crystal & case & functional & remark & ¹¹⁵In Fermi contact hyperfine coupling [MHz] & weakest principal hyperfine coupling to the indium-115 nucleus [MHz] & intermediate-magnitude principal value of the ¹¹⁵In hyperfine tensor [MHz] & ¹¹⁵In A-tensor principal value (largest by absolute value) [MHz] \\
\hline
low-density amorphous InGaZnO4 (5.53 g/cm³) & In atom (neighbours O at 2.10, 2.12, 2.13 and 2.15 Å; nearest metal Ga at 3.08 Å; 2.22 Å from the defect) at an O vacancy holding one H (charge 0; as H on metal; the missing O was bonded to 2 In and 1 Ga; nearest metals In at 1.9 Å, Ga at 2.0 Å, In at 2.2 Å, Zn at 3.9 Å and Zn at 3.9 Å) & HSE06 on r2SCAN geometries & not checked against measurements; a learned potential made the glass; this method's Ga and In couplings were 30 to 70% too small in two measured radicals; the isotropic part lacks core polarization; this form is never the stable one in HSE06 & 1838 & 1772 & 1777 & 1965 \\